First-principles data

With DFT-PBEsol, we obtain for LiMg2 (P-3m1) a density of states within about 0.4 eV of the Fermi level of 0.435 states/eV per atom.